crystal  system  method  remark  principal HFCC A(⁷⁵As), smallest in magnitude [MHz]  ⁷⁵As principal hyperfine coupling constant of intermediate magnitude [MHz]  arsenic-75 hyperfine tensor eigenvalue with the largest absolute value [MHz]
zinc-blende GaAs  vacancy–Sn defect pair (V_As–Sn_Ga), charge +1, spin 1/2, about Cs symmetry, nucleus: As with 4 Ga at 2.44 to 2.50 Å, 2.5 Å from the atom with the most spin  hybrid DFT (HSE06)  this charge is never the stable one; the isotropic part lacks core polarization; in a test radical the isotropic part was over 25% off the all-electron value  106  110  150